{"compound": "ordered Hf0.2Ti0.8N", "space_group": "Immm", "system": "+1% uniaxial strain along [010], other dimensions held", "method": "DFT (r2SCAN)", "average DOS within approximately ±0.2 eV of the Fermi level [states/eV per atom]": 0.405, "strain energy [meV/atom]": 1.773, "σ_uniaxial (tensile > 0) [GPa]": 5.695}
{"compound": "ordered Sc2S0.5Se2.5", "space_group": "C2/m", "method": "N12", "average DOS within approximately ±0.2 eV of the Fermi level [states/eV per atom]": 0.134}
{"compound": "La4PdAg3", "space_group": "Pmm2", "system": "-1.5% biaxial strain in the (001) plane", "method": "TASK", "average DOS within approximately ±0.2 eV of the Fermi level [states/eV per atom]": 0.736}
{"compound": "Ni2CuIn5", "space_group": "Imm2", "system": "at 12 GPa", "method": "DFT (r2SCAN)", "average DOS within approximately ±0.2 eV of the Fermi level [states/eV per atom]": 0.361}
{"compound": "Zr3Rh2PdAlIn2", "space_group": "Amm2", "method": "DFT (PBEsol)", "average DOS within approximately ±0.2 eV of the Fermi level [states/eV per atom]": 0.529}
{"compound": "LaTaP2", "space_group": "R-3m", "method": "DFT (PBEsol)", "average DOS within approximately ±0.2 eV of the Fermi level [states/eV per atom]": 0.360, "mean Fermi speed [10⁵ m/s]": 4.522, "Hill shear modulus [GPa]": 67.77, "Hill-averaged Young's modulus [GPa]": 172.8, "C11 [GPa]": 208.6, "C12 [GPa]": 67.87}
{"compound": "PbHg4S5", "space_group": "I4/mmm", "method": "vdW-DF", "average DOS within approximately ±0.2 eV of the Fermi level [states/eV per atom]": 0.314}
{"compound": "NiPd3", "space_group": "Cmmm", "system": "on the lattice of PtPd3", "method": "WC", "average DOS within approximately ±0.2 eV of the Fermi level [states/eV per atom]": 1.805, "mean Fermi speed [10⁵ m/s]": 2.391, "spin polarization P close to the Fermi level [%]": -58.63, "largest single-site spin moment (m_max) [μB]": 0.941}
{"compound": "ScRh4In3", "space_group": "Pmmm", "method": "DFT (PBEsol)", "average DOS within approximately ±0.2 eV of the Fermi level [states/eV per atom]": 0.283}
{"compound": "Hf4Si2CP", "space_group": "P-3m1", "method": "SOGGA", "average DOS within approximately ±0.2 eV of the Fermi level [states/eV per atom]": 0.404}
{"compound": "ordered GaAsSe1.5Te1.5", "space_group": "P2/m", "system": "+1% uniaxial strain along [010], other dimensions held", "method": "DFT (r2SCAN)", "average DOS within approximately ±0.2 eV of the Fermi level [states/eV per atom]": 0.311, "strain energy [meV/atom]": 0.694, "σ_uniaxial (tensile > 0) [GPa]": 0.977}
{"compound": "VWCN", "space_group": "P3m1", "system": "+1.6% uniaxial strain along [1-100]", "method": "DFT (r2SCAN)", "average DOS within approximately ±0.2 eV of the Fermi level [states/eV per atom]": 0.532, "strain energy [meV/atom]": 3.200, "σ_uniaxial (tensile > 0) [GPa]": 6.099}
{"compound": "PbSnZnSe3", "space_group": "I4mm", "system": "at 4 GPa", "method": "r²SCAN+rVV10", "remark": "doubtful: the average over energy may be far from the value at the Fermi level itself, and can even change the other way", "average DOS within approximately ±0.2 eV of the Fermi level [states/eV per atom]": 0.103}
{"compound": "beta-Cr2N", "method": "WC", "average DOS within approximately ±0.2 eV of the Fermi level [states/eV per atom]": 1.055}
{"compound": "TiNbSn2As2", "space_group": "P4mm", "system": "+1.5% biaxial strain in the (001) plane", "method": "BEEF-vdW", "average DOS within approximately ±0.2 eV of the Fermi level [states/eV per atom]": 0.419, "strain energy [meV/atom]": 5.933, "mean in-plane stress σ_∥ (positive = tensile) [GPa]": 3.090}
{"compound": "Ag7Cu", "space_group": "Fm-3m", "method": "WC", "average DOS within approximately ±0.2 eV of the Fermi level [states/eV per atom]": 0.286}
{"compound": "L12 Fe3Ga", "space_group": "Pm-3m", "system": "-2.25% uniaxial strain along [111], other dimensions held", "method": "WC", "average DOS within approximately ±0.2 eV of the Fermi level [states/eV per atom]": 0.650, "mean Fermi speed [10⁵ m/s]": 2.822, "spin polarization P close to the Fermi level [%]": 6.75, "largest single-site spin moment (m_max) [μB]": 2.175, "observed": "unstrained Fe3Ga (Fm-3m): ordered moment = 2.18 μB (for Fe, 298 K, site D)"}
{"compound": "Ti2Cu3", "space_group": "I4/mmm", "method": "v2-sregTM", "average DOS within approximately ±0.2 eV of the Fermi level [states/eV per atom]": 0.661, "spin polarization P close to the Fermi level [%]": -17.26, "largest single-site spin moment (m_max) [μB]": 0.381}
{"compound": "NiAs-type NbS", "space_group": "P63/mmc", "method": "DFT (LDA)", "average DOS within approximately ±0.2 eV of the Fermi level [states/eV per atom]": 0.688, "mean Fermi speed [10⁵ m/s]": 5.056}
{"compound": "ZrNbI6", "space_group": "P-31m", "system": "on the lattice of ZrVI6", "method": "r²SCAN+D3(BJ)", "remark": "doubtful: a missing or small moment may come from starting with too little spin, or none", "average DOS within approximately ±0.2 eV of the Fermi level [states/eV per atom]": 1.144}
{"compound": "LaZn4Ga2", "space_group": "Cmmm", "system": "at 20 GPa", "method": "DFT (PBEsol)", "average DOS within approximately ±0.2 eV of the Fermi level [states/eV per atom]": 0.251}
{"compound": "Sc2CrCo3", "space_group": "R-3m", "method": "DFT (PBEsol)", "average DOS within approximately ±0.2 eV of the Fermi level [states/eV per atom]": 0.817, "Hill shear modulus [GPa]": 73.85, "Hill-averaged Young's modulus [GPa]": 194.4, "C11 [GPa]": 301.9, "C12 [GPa]": 100.0, "C13 [GPa]": 117.9}
{"compound": "Cd3PbTe4", "space_group": "Pm-3m", "system": "on the lattice of Hg3PbTe4", "method": "vdW-DF2", "average DOS within approximately ±0.2 eV of the Fermi level [states/eV per atom]": 0.545}
{"compound": "Sr2Ca3Ir2", "space_group": "C2/m", "method": "DFT (r2SCAN)", "average DOS within approximately ±0.2 eV of the Fermi level [states/eV per atom]": 0.469, "Hill shear modulus [GPa]": 18.16, "Hill-averaged Young's modulus [GPa]": 46.69, "ν (Hill average)": 0.286, "polycrystalline longitudinal sound velocity [km s⁻¹]": 3.315, "transverse elastic wave velocity in the polycrystal [km s⁻¹]": 1.815}